Calculated properties

formula  system  functional  remark  m_Co, magnetic moment of the Co solute [μ_B]
substitutional Co on the Al site of the Σ9(221)[1-10] symmetric tilt grain boundary in CsCl-type RuAl  solute coverage 1.25 atoms/nm²  DFT (PBEsol)  the functionals differ on the solute's moment  1.09